Computed values

* V11Pt (Immm): DFT (r2SCAN) plasma energy ħω_p 5.05 eV, square root of the mean-square Fermi velocity 3.58 ×10⁵ m/s, ρλ 7.40 ×10⁻¹⁶ Ω m², minimum plasma frequency 4.51 eV, maximum plasma energy ħω_p 5.84 eV, resistivity–mean free path product along the best axis 5.93 ×10⁻¹⁶ Ω m²
* C<sub>9</sub>H<sub>18</sub>N<sub>2</sub>O<sub>2</sub> (P-1, No. 2): r2SCAN+rVV10 mean Bader effective charge Q<sub>B</sub> of C 0.43 e, mean Bader effective charge Q<sub>B</sub> of H 0.07 e, mean Bader effective charge Q<sub>B</sub> of O -1.26 e, mean Bader effective charge Q<sub>B</sub> of N -1.33 e
* Fe<sub>2</sub>IrAl<sub>3</sub> (P4/mmm, No. 123): DFT (r2SCAN) formation energy from the elements -0.47 eV per atom
* Y<sub>6</sub>Sb<sub>3</sub>PSe<sub>2</sub> (C2/m, No. 12): r2SCAN+rVV10 unscreened Drude plasma frequency ħω_p 3.74 eV, lowest bare plasma energy over all polarisations 3.62 eV, lowest plasmon energy 1.09 eV, width of the transparency window above the plasmon 0.00 eV, solar absorptance α<sub>s</sub> (opaque) 63 %, visible light transmission (VLT) through a 10 nm film 47 %
* USm2S5 (Pnma, #62): DFT (r2SCAN) absolute local spin moment on U with SOC included and 4f moments omitted 1.76 μB, total m<sub>s</sub> (with SOC, excl. 4f) 1.88 μB per formula unit
* Ti<sub>3</sub>Zn<sub>4</sub> (R-3, No. 148): DFT (r2SCAN) average interband ε₂ between 800 and 2500 nm 33
* Li<sub>2</sub>AgSn (Fm-3m, No. 225): DFT (r2SCAN) 4d-projected local density of states at the Fermi level per eV per silver atom 0.065, 5s-projected local density of states at the Fermi level per eV per tin atom 0.038, 5p-projected local density of states at the Fermi level per eV per tin atom 0.78
* BaCa<sub>2</sub>(AsO<sub>4</sub>)<sub>2</sub> (R-3, No. 148): DFT (r2SCAN) theoretical direct gap E<sub>g</sub>^dir 4.97 eV
* FrGa(SO4)2 (P-3): DFT (r2SCAN) m*<sub>DOS</sub> (electrons) 0.54 m_e, conduction band effective density of states N<sub>c</sub> at 300 K 1e+19 per cm³, CB1–CB2 separation 1.68 eV, m<sub>h</sub>* 4.8 m_e, m*<sub>DOS</sub>,h 7.8 m_e, VB effective density of states at 300 K 5.5e+20 per cm³
* CaYSn2 (Pmc21): DFT (r2SCAN) 3d-projected local density of states at the Fermi level per eV per calcium atom 0.53, 4d-projected local density of states at the Fermi level per eV per yttrium atom 1.11, 5s-projected local density of states at the Fermi level per eV per tin atom 0.023, 5p-projected local density of states at the Fermi level per eV per tin atom 0.36
* MoTeSe (P-6m2, No. 187): r2SCAN+rVV10 formation energy from the elements -0.50 eV per atom
* CuZnCr<sub>4</sub>Te<sub>8</sub> (F-43m, No. 216): r2SCAN+rVV10 saturation magnetic polarisation J<sub>s</sub> 0.38 T, spin polarization ratio at the Fermi level 42 %